Computed values

* KInAs (C2/m): DFT-r2SCAN cell volume per atom 31.2 Å³/atom